GGA-PBE run on CdHgSSe (R3m, No. 160), uniaxial strain ε = -1% along [0001] finished: calculated band gap = 0.00 eV
GGA-PBE run on CoNi₂Cu₂ (R3m, No. 160), (0001) in-plane biaxial strain of +1% finished: volume = 11.4 Å³/atom
r²SCAN run on BiAlPAs (R3m, No. 160) finished: density = 5.196 g/cm³, mean distance to the nearest neighbour = 2.545 Å, lattice constant a = 3.996 Å, lattice constant c = 47.41 Å, mean distance from the Bi site to its 4 nearest neighbours = 2.863 Å
PBE+rVV10L run on ordered GaTe₀.₅Se₀.₅ (P6̄m2, No. 187), P6̄m2 ordering, 35% unlike pairs (remark: doubtful: it includes the strain energy of another functional's geometry) finished: energy of formation = -0.41 eV/atom
GGA-PBEsol run on Sc₈AlInN₁₀ (P4/m, No. 83), sheared by +4.5% between the [110] and [001] axes finished: mean distance to the nearest neighbour = 2.175 Å, shortest distance from Sc to its first shell of neighbours = 2.154 Å, longest distance from Sc to its first shell of neighbours = 2.305 Å
GGA-PBEsol run on Ge3HfO8 (P2/m) finished: lowest optical phonon at the zone centre (negative if imaginary) = 111.0 cm⁻¹, mean electronic relative permittivity = 4.623, long-wavelength refractive index (mean over directions) = 2.150
rev-vdW-DF2 run on GeY2Sb2Te7 (P3m1) finished: volume = 32.0 Å³/atom
GGA-PBEsol run on YIr5 (P6/mmm) (remark: without LO-TO splitting) finished: top optical phonon = 222 cm-1
GGA-PBE run on Sb₂Te₃, 2D sheet finished: electron affinity = 4.35 eV
MACE-MPA-0 (machine-learned potential) run on Ag₂PbAsI (P3m1, No. 156), (0001) in-plane biaxial strain of +1.5% finished: volume = 29.8 Å³/atom
GGA-PBEsol run on Sr2GaMnO5F (Pmmm), +1.5% shear strain between [100] and [001] (remark: not the ground state; doubtful) finished: density of states within about 0.2 eV of the Fermi level = 0.091 states/eV per atom, spin polarisation near the Fermi level = 86.95 %
PBE+D3(BJ) run on Se (P3₁21, No. 152), uniaxial strain ε = -1% along [0001] finished: energy relative to the unstrained cell = 0.491 meV/atom, uniaxial stress, positive in tension = -0.670 GPa